DFT results

Q: What does PBEsol give for trigonal RbZnGaBr6 (P312, no. 149)?
A: The Hill shear modulus is 6.90 GPa, the E_VRH is 18.21 GPa, the C11 is 36.11 GPa, the C12 is 16.32 GPa and the C13 is 10.21 GPa.

Task: estimate the PET-OMAD-S (machine-learned potential) result for orthorhombic InBP2 (Pmc2_1, no. 26).
Answer: Hill shear modulus 54.86 GPa, E_VRH 139.1 GPa, ν_VRH 0.267, Vickers hardness HV from an empirical formula 8.285 GPa, aggregate compressional wave velocity VP 6.214 km/s and shear sound speed (polycrystalline) 3.502 km/s